First-principles data

At the r2SCAN meta-GGA level, SrPt3ZnB in No. 191 shows a shear modulus of 67 GPa and a Young's modulus of elasticity of 176 GPa. At the HSE06+D3 level, a neutral vacancy on the sulfur sublattice (VS) in Bi2MgS4 in No. 166 shows a change in net magnetic moment per vacancy of 0.00 μ_B. At the r2SCAN meta-GGA level, Ti3MoB4 in No. 38 shows a density of 5.65 g cm⁻³, a formation energy ΔEcp relative to the most competing phases of 9 meV atom⁻¹, a cohesion energy of 6.43 eV/atom and a DOS at the Fermi level of 0.45 per eV per atom. At the GGA-PBEsol level, Sc5N4 in No. 166 shows a B0 of 153 GPa. At the r2SCAN meta-GGA level, TlZrTe2 in P-3m1 shows a shear modulus of 21 GPa and a Young's modulus of elasticity of 53 GPa. At the r2SCAN meta-GGA level, FeCo2Al8 in No. 71 shows a density of 4.33 g cm⁻³, a formation energy ΔEcp relative to the most competing phases of 61 meV atom⁻¹, a cohesion energy of 4.18 eV/atom and a DOS at the Fermi level of 0.19 per eV per atom. According to r2SCAN+rVV10, ScZr3N4 in Pm-3m has an average volume per atom of 12 Å³ per atom. At the r2SCAN meta-GGA level, the (10-10) surface plane of NaCo2Al9 in No. 191 (nonmagnetic calculation) shows a surface energy per unit area of 1.3 J m-2. At the r2SCAN+rVV10 level, the (211) surface plane of ScMgAl2 in No. 123 shows a surface energy per unit area of 1.6 J m-2. According to r2SCAN, over all directions, SiTe in No. 36 has an average electron effective mass of 0.23 m_e. According to r2SCAN meta-GGA, the (10-10) surface of Ba2NiSn6 in P-3m1 (remark: on (10−10), next to Ba and Sn) has a r2SCAN dissociative adsorption energy of NH3 (adjacent fragments) of 0.66 eV. At the HSE06 hybrid DFT level, Rb2TeO3 in No. 12 shows a calculated minimum direct energy gap of 4.97 eV, a calculated Eg^SOC of 4.83 eV, a density of 3.98 g cm⁻³ and a formation energy ΔEcp relative to the most competing phases of 10 meV atom⁻¹.